Calculated properties

Within AM05, NbTi<sub>2</sub>CN<sub>2</sub> (space group Imm2) is found to have a density of states within about 0.2 eV of the Fermi level of 0.372 states/eV per atom. Within PET-OMat-S (machine-learned potential), Fe7NiN2 (space group I4/mmm) is found to have a formation energy of -0.1 eV/atom. Within PET-OMat-S (machine-learned potential), FeSi-type RuGe (-2% uniaxial strain along [001]) is found to have a volume of 15 Å³/atom. Co<sub>2</sub>BaSi<sub>2</sub> (space group I4/mmm) was studied in r2SCAN, where its density of states within about 0.2 eV of the Fermi level equals 0.322 states/eV per atom. Within r2SCAN, Ga<sub>5</sub>P<sub>4</sub>As (space group I-4m2) (remark: doubtful) is found to have an electron effective mass of 0.32 m_e. Within r2SCAN+D4, Al<sub>4</sub>NAs<sub>3</sub> (space group Amm2) (+1.5% biaxial strain in the (001) plane) (remark: doubtful: the average over energy may be far from the value at the Fermi level itself, and can even change the other way) is found to have a density of states within about 0.2 eV of the Fermi level of 0.079 states/eV per atom. Sc2MnRu3Si4 (space group C222) was studied in PBEsol+DMFT, where its largest lasting moment of a d shell in the paramagnet equals 2.543 μB and its largest instantaneous moment of a d shell equals 2.945 μB. Within PBEsol, Pt<sub>4</sub>I<sub>5</sub>Br<sub>3</sub> (space group P1) is found to have a transverse speed of sound in a polycrystal of 1.012 km/s and an elastic Debye temperature of 106.7 K.